DFT results

## L12 TiZn3
WC results
bulk modulus: 122 GPa

## Ru2NiGe2Si (P3m1)
MACE-MPA-0 (machine-learned potential) results
bulk modulus: 201 GPa

## Pb2SSe (R-3m)
PET-OMat-S (machine-learned potential) results
bulk modulus: 48 GPa

## InAlAsBi (Pmm2)
DFT (PBEsol) results
bulk modulus: 49 GPa

## Mn2NiO3 (P-3m1)
DFT (PBE) results
bulk modulus: 161 GPa

## InGa2PAs2 (Imm2)
PET-OMAD-S (machine-learned potential) results
bulk modulus: 63 GPa

## In3BP2As2 (R3m)
DFT (PBE) results
bulk modulus: 61 GPa

## HgZn5S6 (P3m1)
MACE-MPA-0+D3(BJ) (machine-learned potential) results
bulk modulus: 74 GPa

## SrCaTa2O6 (P4/mmm)
DFT (PBE) results
bulk modulus: 185 GPa

## Li2VNbO6 (R-3)
SevenNet-0 (machine-learned potential) results
bulk modulus: 126 GPa

## Pb2SnTiO6 (Fm-3m)
LDA+U results
bulk modulus: 189 GPa

## Sr2ZrHfO6 (Pmm2)
MACE-MPA-0 (machine-learned potential) results
bulk modulus: 142 GPa